First-principles data

Compound  Space group  Functional  Remark  Highest zone-center phonon [cm⁻¹]
β-tin nitride  P63/m, no. 176  PBEsol  without LO-TO splitting  758